Simulation summary

Task: estimate the TPSS result for trigonal LuYAl₂O₆ (space group P-3m1).
Answer: electron effective mass 0.38 electron masses

Task: estimate the PBE result for SnWS5 (space group C2) (+3% shear strain between [010] and [100]) (remark: doubtful: the cells may differ in a second way, such as a distortion that only some of them made, so their differences needn't come from the stated change).
Answer: electron effective mass 0.62 electron masses

Task: estimate the PBE result for rhombohedral Rb₂O (space group R-3m) (remark: doubtful: the gap is so narrow that the bands may be inverted).
Answer: electron effective mass 0.31 electron masses

Task: estimate the GLLB-SC result for a two-dimensional (2D) nanosheet of GeP (under an in-plane biaxial strain of +2.4%) (remark: doubtful).
Answer: electron effective mass 0.27 electron masses

Q: What does LAK give for Zn2CdWO6 (space group Imm2)?
A: The electron effective mass is 0.44 electron masses.

Task: estimate the BLYP result for GaAlP2 (space group P3m1) (+1.6% uniaxial strain along [0001], other dimensions held).
Answer: electron effective mass 0.11 electron masses

Task: estimate the LDA result for Rb2Cr2O7 (space group C2/c) (+1.5% uniaxial strain along [010]) (remark: doubtful).
Answer: electron effective mass 6.12 electron masses

Q: What does GLLB-SC give for NaLiSe (space group F-43m) (-2.25% biaxial strain in the (001) plane, other dimensions held)?
A: The electron effective mass is 0.31 electron masses.